DFT results

## zinc-blende indium arsenide, Si interstitial defect (Si_i), charge +2, no free-carrier scattering, 1e20 defects/cm³
r²SCAN + T-matrix and Boltzmann transport results
remark: this method missed its lab check on dopants that give free carriers; the defect's scattering is probably a little low; the host's gap nearly or wholly closes in this functional
average phonon-defect scattering rate at 0.5 THz due to force-constant changes only: 0.021 ns⁻¹
average phonon-defect scattering rate at 1 THz due to force-constant changes only: 1.7 ns⁻¹
average phonon-defect scattering rate at 1.5 THz due to force-constant changes only: 50 ns⁻¹
average phonon-defect scattering rate at 2 THz due to force-constant changes only: 86 ns⁻¹

## zinc-blende silicon carbide, B interstitial defect (B_i), charge +3, no free-carrier scattering, 1e20 defects/cm³
r²SCAN + T-matrix and Boltzmann transport results
remark: this method missed its lab check on dopants that give free carriers; the defect's scattering is probably a little low
average phonon-defect scattering rate at 2 THz due to force-constant changes only: 0.018 ns⁻¹
average phonon-defect scattering rate at 3 THz due to force-constant changes only: 0.11 ns⁻¹
average phonon-defect scattering rate at 4 THz due to force-constant changes only: 0.49 ns⁻¹
average phonon-defect scattering rate at 6 THz due to force-constant changes only: 5.0 ns⁻¹
average phonon-defect scattering rate at 8 THz due to force-constant changes only: 43 ns⁻¹
average phonon-defect scattering rate at 12 THz due to force-constant changes only: 130 ns⁻¹

## α-aluminum oxide (R-3c), Al-site C (CAl), charge +1, C relaxed off the site, no free-carrier scattering, 1e20 defects/cm³
HSE06 (partly with r²SCAN force constants) + T-matrix and Boltzmann transport results
remark: the same calculation in r2SCAN missed its lab check on dopants that give free carriers; the defect's scattering is probably a little low
average phonon-defect scattering rate at 2 THz due to force-constant changes only: 1.7 ns⁻¹
average phonon-defect scattering rate at 3 THz due to force-constant changes only: 8.4 ns⁻¹
average phonon-defect scattering rate at 4 THz due to force-constant changes only: 29 ns⁻¹
average phonon-defect scattering rate at 6 THz due to force-constant changes only: 210 ns⁻¹
average phonon-defect scattering rate at 8 THz due to force-constant changes only: 200 ns⁻¹
average phonon-defect scattering rate at 12 THz due to force-constant changes only: 220 ns⁻¹

## 2H-aluminum nitride, N-site Se (SeN), charge +1, no free-carrier scattering, 1e20 defects/cm³
PBEsol (partly with r²SCAN force constants) + T-matrix and Boltzmann transport results
remark: the same calculation in r2SCAN missed its lab check on dopants that give free carriers; the defect's scattering is probably a little low
average phonon-defect scattering rate at 2 THz due to force-constant changes only: 0.25 ns⁻¹
average phonon-defect scattering rate at 3 THz due to force-constant changes only: 1.7 ns⁻¹
average phonon-defect scattering rate at 4 THz due to force-constant changes only: 13 ns⁻¹
average phonon-defect scattering rate at 6 THz due to force-constant changes only: 110 ns⁻¹
average phonon-defect scattering rate at 8 THz due to force-constant changes only: 110 ns⁻¹
average phonon-defect scattering rate at 12 THz due to force-constant changes only: 77 ns⁻¹

## beta-silicon nitride, Si-site B (BSi), charge -1, no free-carrier scattering, 1e20 defects/cm³
HSE06 (partly with r²SCAN force constants) + T-matrix and Boltzmann transport results
remark: the same calculation in r2SCAN missed its lab check on dopants that give free carriers; the defect's scattering is probably a little low; this method makes the pure crystal's conductivity far too high
average phonon-defect scattering rate at 2 THz due to force-constant changes only: 0.045 ns⁻¹
average phonon-defect scattering rate at 3 THz due to force-constant changes only: 0.42 ns⁻¹
average phonon-defect scattering rate at 4 THz due to force-constant changes only: 0.73 ns⁻¹
average phonon-defect scattering rate at 6 THz due to force-constant changes only: 4.2 ns⁻¹
average phonon-defect scattering rate at 8 THz due to force-constant changes only: 18 ns⁻¹
average phonon-defect scattering rate at 12 THz due to force-constant changes only: 40 ns⁻¹

## ZB gallium arsenide, Ga-site Au (AuGa), charge -2, no free-carrier scattering, 1e20 defects/cm³
PBEsol (partly with r²SCAN force constants) + T-matrix and Boltzmann transport results
remark: the same calculation in r2SCAN missed its lab check on dopants that give free carriers; the defect's scattering is probably a little low; from a small supercell, whose images affect the defect strongly
average phonon-defect scattering rate at 0.5 THz due to force-constant changes only: 0.029 ns⁻¹
average phonon-defect scattering rate at 1 THz due to force-constant changes only: 0.87 ns⁻¹
average phonon-defect scattering rate at 1.5 THz due to force-constant changes only: 81 ns⁻¹
average phonon-defect scattering rate at 2 THz due to force-constant changes only: 51 ns⁻¹
average phonon-defect scattering rate at 3 THz due to force-constant changes only: 54 ns⁻¹
average phonon-defect scattering rate at 4 THz due to force-constant changes only: 4.3 ns⁻¹

## indium gallium zinc oxide (R3m), Zn-site La (LaZn), ordered model, charge +1, no free-carrier scattering, 1e20 defects/cm³
PBEsol (partly with r²SCAN force constants) + T-matrix and Boltzmann transport results
remark: the same calculation in r2SCAN missed its lab check on dopants that give free carriers; the defect's scattering is probably a little low; the real, disordered material conducts heat much less well
average phonon-defect scattering rate at 0.5 THz due to force-constant changes only: 0.22 ns⁻¹
average phonon-defect scattering rate at 1 THz due to force-constant changes only: 3.8 ns⁻¹
average phonon-defect scattering rate at 1.5 THz due to force-constant changes only: 52 ns⁻¹
average phonon-defect scattering rate at 2 THz due to force-constant changes only: 160 ns⁻¹
average phonon-defect scattering rate at 3 THz due to force-constant changes only: 80 ns⁻¹
average phonon-defect scattering rate at 4 THz due to force-constant changes only: 40 ns⁻¹

## cubic boron arsenide (F-43m), Fe interstitial defect (Fe_i), neutral, 2 unpaired electrons, 1e20 defects/cm³
r²SCAN + T-matrix and Boltzmann transport results
remark: this method missed its lab check; leaves out scattering by the defect's spin or reorientation
average phonon-defect scattering rate at 1.5 THz due to force-constant changes only: 0.13 ns⁻¹
average phonon-defect scattering rate at 2 THz due to force-constant changes only: 0.46 ns⁻¹
average phonon-defect scattering rate at 3 THz due to force-constant changes only: 3.5 ns⁻¹
average phonon-defect scattering rate at 4 THz due to force-constant changes only: 26 ns⁻¹
average phonon-defect scattering rate at 6 THz due to force-constant changes only: 70 ns⁻¹
average phonon-defect scattering rate at 8 THz due to force-constant changes only: 67 ns⁻¹

## zinc-blende indium phosphide, In-site Au (AuIn), charge -2, no free-carrier scattering, 1e20 defects/cm³
PBEsol (partly with r²SCAN force constants) + T-matrix and Boltzmann transport results
remark: the same calculation in r2SCAN missed its lab check on dopants that give free carriers; the defect's scattering is probably a little low
average phonon-defect scattering rate at 0.5 THz due to force-constant changes only: 0.021 ns⁻¹
average phonon-defect scattering rate at 1 THz due to force-constant changes only: 1.1 ns⁻¹
average phonon-defect scattering rate at 1.5 THz due to force-constant changes only: 51 ns⁻¹
average phonon-defect scattering rate at 2 THz due to force-constant changes only: 40 ns⁻¹
average phonon-defect scattering rate at 3 THz due to force-constant changes only: 4.0 ns⁻¹

## cubic diamond (carbon), substitutional I (IC), charge +1, no free-carrier scattering, 1e20 defects/cm³
HSE06 (partly with r²SCAN force constants) + T-matrix and Boltzmann transport results
remark: the same calculation in r2SCAN missed its lab check on dopants that give free carriers; from a small supercell, whose images affect the defect strongly; the force constants are rough
average phonon-defect scattering rate at 4 THz due to force-constant changes only: 2.5 ns⁻¹
average phonon-defect scattering rate at 6 THz due to force-constant changes only: 18 ns⁻¹
average phonon-defect scattering rate at 8 THz due to force-constant changes only: 110 ns⁻¹
average phonon-defect scattering rate at 12 THz due to force-constant changes only: 260 ns⁻¹
average phonon-defect scattering rate at 16 THz due to force-constant changes only: 140 ns⁻¹
average phonon-defect scattering rate at 24 THz due to force-constant changes only: 140 ns⁻¹

## cassiterite (tin dioxide), Sn-site Ga (GaSn), charge -1, no free-carrier scattering, 1e20 defects/cm³
PBEsol (partly with r²SCAN force constants) + T-matrix and Boltzmann transport results
remark: the same calculation in r2SCAN missed its lab check on dopants that give free carriers; the defect's scattering is probably a little low
average phonon-defect scattering rate at 1.5 THz due to force-constant changes only: 0.32 ns⁻¹
average phonon-defect scattering rate at 2 THz due to force-constant changes only: 1.1 ns⁻¹
average phonon-defect scattering rate at 3 THz due to force-constant changes only: 10 ns⁻¹
average phonon-defect scattering rate at 4 THz due to force-constant changes only: 26 ns⁻¹
average phonon-defect scattering rate at 6 THz due to force-constant changes only: 27 ns⁻¹
average phonon-defect scattering rate at 8 THz due to force-constant changes only: 47 ns⁻¹

## zincite (zinc oxide), Zn-site Bi (BiZn), charge +1, no free-carrier scattering, 1e20 defects/cm³
r²SCAN + T-matrix and Boltzmann transport results
remark: this method missed its lab check on dopants that give free carriers; the defect's scattering is probably a little low; the longest shear waves are probably too slow
average phonon-defect scattering rate at 0.5 THz due to force-constant changes only: 0.32 ns⁻¹
average phonon-defect scattering rate at 1 THz due to force-constant changes only: 4.9 ns⁻¹

## zinc-blende aluminum phosphide, Al-site Co (CoAl), charge -1, 3 unpaired electrons, no free-carrier scattering, 1e20 defects/cm³
PBEsol (partly with r²SCAN force constants) + T-matrix and Boltzmann transport results
remark: the same calculation in r2SCAN missed its lab check on dopants that give free carriers; the defect's scattering is probably a little low; leaves out scattering by the defect's spin or reorientation
average phonon-defect scattering rate at 1 THz due to force-constant changes only: 0.017 ns⁻¹
average phonon-defect scattering rate at 1.5 THz due to force-constant changes only: 0.11 ns⁻¹
average phonon-defect scattering rate at 2 THz due to force-constant changes only: 0.42 ns⁻¹
average phonon-defect scattering rate at 3 THz due to force-constant changes only: 4.0 ns⁻¹
average phonon-defect scattering rate at 4 THz due to force-constant changes only: 19 ns⁻¹
average phonon-defect scattering rate at 6 THz due to force-constant changes only: 25 ns⁻¹

## hexagonal gallium nitride, Ga-site Rh (RhGa), charge +2, no free-carrier scattering, 1e20 defects/cm³
r²SCAN + T-matrix and Boltzmann transport results
remark: this method missed its lab check on dopants that give free carriers; the defect's scattering is probably a little low
average phonon-defect scattering rate at 1 THz due to force-constant changes only: 0.021 ns⁻¹
average phonon-defect scattering rate at 1.5 THz due to force-constant changes only: 0.12 ns⁻¹
average phonon-defect scattering rate at 2 THz due to force-constant changes only: 0.45 ns⁻¹
average phonon-defect scattering rate at 3 THz due to force-constant changes only: 4.2 ns⁻¹
average phonon-defect scattering rate at 4 THz due to force-constant changes only: 58 ns⁻¹
average phonon-defect scattering rate at 6 THz due to force-constant changes only: 46 ns⁻¹

## cubic gallium phosphide, P-site H (HP), neutral, H relaxed off the site, like an interstitial beside a vacancy, 1e20 defects/cm³
r²SCAN + T-matrix and Boltzmann transport results
remark: this method missed its lab check
average phonon-defect scattering rate at 0.5 THz due to force-constant changes only: 0.038 ns⁻¹
average phonon-defect scattering rate at 1 THz due to force-constant changes only: 0.77 ns⁻¹
average phonon-defect scattering rate at 1.5 THz due to force-constant changes only: 6.9 ns⁻¹
average phonon-defect scattering rate at 2 THz due to force-constant changes only: 79 ns⁻¹
average phonon-defect scattering rate at 3 THz due to force-constant changes only: 84 ns⁻¹

## zinc-blende GeSi (F-43m), Nb on Ge's site, ordered model, charge +1, Nb relaxed off the site, no free-carrier scattering, 1e20 defects/cm³
PBEsol (partly with r²SCAN force constants) + T-matrix and Boltzmann transport results
remark: the same calculation in r2SCAN missed its lab check on dopants that give free carriers; from a small supercell, whose images affect the defect strongly; the real, disordered material conducts heat much less well
average phonon-defect scattering rate at 0.5 THz due to force-constant changes only: 0.044 ns⁻¹
average phonon-defect scattering rate at 1 THz due to force-constant changes only: 0.76 ns⁻¹
average phonon-defect scattering rate at 1.5 THz due to force-constant changes only: 4.9 ns⁻¹
average phonon-defect scattering rate at 2 THz due to force-constant changes only: 39 ns⁻¹
average phonon-defect scattering rate at 3 THz due to force-constant changes only: 81 ns⁻¹
average phonon-defect scattering rate at 4 THz due to force-constant changes only: 77 ns⁻¹

## alpha-gallium(III) oxide (R-3c), Ga-site Sb (SbGa), neutral, 1e20 defects/cm³
HSE06 (partly with r²SCAN force constants) + T-matrix and Boltzmann transport results
remark: the same calculation in r2SCAN missed its lab check
average phonon-defect scattering rate at 1.5 THz due to force-constant changes only: 1.4 ns⁻¹
average phonon-defect scattering rate at 2 THz due to force-constant changes only: 4.6 ns⁻¹
average phonon-defect scattering rate at 3 THz due to force-constant changes only: 38 ns⁻¹
average phonon-defect scattering rate at 4 THz due to force-constant changes only: 96 ns⁻¹
average phonon-defect scattering rate at 6 THz due to force-constant changes only: 43 ns⁻¹
average phonon-defect scattering rate at 8 THz due to force-constant changes only: 110 ns⁻¹

## magnesium oxide (Fm-3m), O-site N (NO), charge +1, 2 unpaired electrons, no free-carrier scattering, 1e20 defects/cm³
PBEsol (partly with r²SCAN force constants) + T-matrix and Boltzmann transport results
remark: the same calculation in r2SCAN missed its lab check on dopants that give free carriers; the defect's scattering is probably a little low; leaves out scattering by the defect's spin or reorientation; sensitive to a small gap between the defect's levels
average phonon-defect scattering rate at 2 THz due to force-constant changes only: 9.7 ns⁻¹
average phonon-defect scattering rate at 3 THz due to force-constant changes only: 160 ns⁻¹
average phonon-defect scattering rate at 4 THz due to force-constant changes only: 130 ns⁻¹
average phonon-defect scattering rate at 6 THz due to force-constant changes only: 87 ns⁻¹
average phonon-defect scattering rate at 8 THz due to force-constant changes only: 120 ns⁻¹
average phonon-defect scattering rate at 12 THz due to force-constant changes only: 140 ns⁻¹

## diamond cubic Si (Fd-3m), interstitial Ag, charge +1, no free-carrier scattering, 1e20 defects/cm³
PBEsol (partly with r²SCAN force constants) + T-matrix and Boltzmann transport results
remark: the same calculation in r2SCAN missed its lab check on dopants that give free carriers
average phonon-defect scattering rate at 1 THz due to force-constant changes only: 0.039 ns⁻¹
average phonon-defect scattering rate at 1.5 THz due to force-constant changes only: 0.22 ns⁻¹
average phonon-defect scattering rate at 2 THz due to force-constant changes only: 0.87 ns⁻¹
average phonon-defect scattering rate at 3 THz due to force-constant changes only: 37 ns⁻¹
average phonon-defect scattering rate at 4 THz due to force-constant changes only: 40 ns⁻¹
average phonon-defect scattering rate at 6 THz due to force-constant changes only: 69 ns⁻¹

## bixbyite indium(III) oxide (Ia-3), In-site Ge (GeIn), S6-symmetric In site, charge +1, no free-carrier scattering, 1e20 defects/cm³
HSE06 (partly with r²SCAN force constants) + T-matrix and Boltzmann transport results
remark: the same calculation in r2SCAN missed its lab check on dopants that give free carriers; the defect's scattering is probably a little low
average phonon-defect scattering rate at 0.5 THz due to force-constant changes only: 0.0043 ns⁻¹
average phonon-defect scattering rate at 1 THz due to force-constant changes only: 0.062 ns⁻¹
average phonon-defect scattering rate at 1.5 THz due to force-constant changes only: 0.32 ns⁻¹
average phonon-defect scattering rate at 2 THz due to force-constant changes only: 1.2 ns⁻¹
average phonon-defect scattering rate at 3 THz due to force-constant changes only: 13 ns⁻¹
average phonon-defect scattering rate at 4 THz due to force-constant changes only: 33 ns⁻¹

## diamond-cubic germanium, substitutional S (SGe), charge +1, 1 unpaired electron, no free-carrier scattering, 1e20 defects/cm³
r²SCAN + T-matrix and Boltzmann transport results
remark: this method missed its lab check on dopants that give free carriers; leaves out scattering by the defect's spin or reorientation; sensitive to a small gap between the defect's levels
average phonon-defect scattering rate at 0.5 THz due to force-constant changes only: 0.23 ns⁻¹
average phonon-defect scattering rate at 1 THz due to force-constant changes only: 5.2 ns⁻¹
average phonon-defect scattering rate at 1.5 THz due to force-constant changes only: 57 ns⁻¹
average phonon-defect scattering rate at 2 THz due to force-constant changes only: 85 ns⁻¹
average phonon-defect scattering rate at 3 THz due to force-constant changes only: 43 ns⁻¹
average phonon-defect scattering rate at 4 THz due to force-constant changes only: 110 ns⁻¹

## monoclinic hafnia, O-site C (CO), threefold O site, charge +4, C relaxed off the site, like an interstitial beside a vacancy, no free-carrier scattering, 1e20 defects/cm³
PBEsol (partly with r²SCAN force constants) + T-matrix and Boltzmann transport results
remark: the same calculation in r2SCAN missed its lab check on dopants that give free carriers; the defect's scattering is probably a little low; the host's anharmonic force constants fit less well than usual
average phonon-defect scattering rate at 1.5 THz due to force-constant changes only: 20 ns⁻¹
average phonon-defect scattering rate at 2 THz due to force-constant changes only: 77 ns⁻¹
average phonon-defect scattering rate at 3 THz due to force-constant changes only: 120 ns⁻¹
average phonon-defect scattering rate at 4 THz due to force-constant changes only: 130 ns⁻¹
average phonon-defect scattering rate at 6 THz due to force-constant changes only: 160 ns⁻¹
average phonon-defect scattering rate at 8 THz due to force-constant changes only: 170 ns⁻¹

## argutite (germania), Ge-site Ga (GaGe), charge -1, no free-carrier scattering, 1e20 defects/cm³
r²SCAN + T-matrix and Boltzmann transport results
remark: this method missed its lab check on dopants that give free carriers; the defect's scattering is probably a little low
average phonon-defect scattering rate at 1.5 THz due to force-constant changes only: 0.023 ns⁻¹
average phonon-defect scattering rate at 2 THz due to force-constant changes only: 0.072 ns⁻¹
average phonon-defect scattering rate at 3 THz due to force-constant changes only: 0.51 ns⁻¹
average phonon-defect scattering rate at 4 THz due to force-constant changes only: 4.5 ns⁻¹
average phonon-defect scattering rate at 6 THz due to force-constant changes only: 18 ns⁻¹
average phonon-defect scattering rate at 8 THz due to force-constant changes only: 23 ns⁻¹